[rev-vdW-DF2//r2SCAN+rVV10] (10-10) face of AlN with all outermost Al singly NH2-terminated and all outermost N singly H-terminated, reaction N-AlMe2* + H → N-AlMe(CH2)* + H2 (hydrogen abstraction by a radical; following N-H* + AlMe3 → N-AlMe2* + CH4; the grafted Al is bonded to one N and one NH2 of the surface), simulation box cross-sectional area: 0.93 nm2 (remark: not checked against measurements): activation energy from the adsorbed state = 0.30 eV
[G0W0@ωB97X-D3(BJ)//ωB97X-D3(BJ)] gaseous Ir(O2CH)2, name: bis(formato)iridium (remark: not checked against measurements): ionization energy of occupied level 7, counted from the highest, degenerate levels grouped = 10.0 eV, ionization energy of occupied level 8, counted from the highest, degenerate levels grouped = 12.0 eV, ionization energy of occupied level 9, counted from the highest, degenerate levels grouped = 12.3 eV, ionization energy of occupied level 10, counted from the highest, degenerate levels grouped = 12.7 eV, ionization energy of occupied level 11, counted from the highest, degenerate levels grouped = 13.2 eV, ionization energy of occupied level 12, counted from the highest, degenerate levels grouped = 14.3 eV
[G0W0@ωB97X-D3(BJ)//ωB97X-D3(BJ)] gaseous Pt(vtms)(CO)2, name: dicarbonyl(vinyltrimethylsilane)platinum (remark: not checked against measurements): ionization energy of occupied level 13, counted from the highest, degenerate levels grouped = 15.2 eV, ionization energy of occupied level 14, counted from the highest, degenerate levels grouped = 16.1 eV, ionization energy of occupied level 15, counted from the highest, degenerate levels grouped = 16.1 eV, ionization energy of occupied level 16, counted from the highest, degenerate levels grouped = 16.1 eV, ionization energy of occupied level 17, counted from the highest, degenerate levels grouped = 16.7 eV, ionization energy of occupied level 18, counted from the highest, degenerate levels grouped = 19.2 eV
[r²SCAN] amorphous In-Ga-Zn oxide (In:Ga:Zn = 1:4:1), O atom (bonded to 1 In, 1 Ga and 1 Zn at 1.81 to 2.08 Å), defect-free, quenched sample 4 (remark: such values missed their lab check; a learned potential made the glass): ¹⁷O quadrupole coupling C_Q (eQV_zz/h) = 5.16 MHz, asymmetry parameter η of the electric field gradient tensor = 0.30